First-principles data

crystal  symmetry  case  method  DOS near E_F (about ±0.2 eV) [states/eV per atom]
CoNi3Ge2Si2  Pm  +1.5% biaxial strain parallel to (001)  rev-vdW-DF2  0.290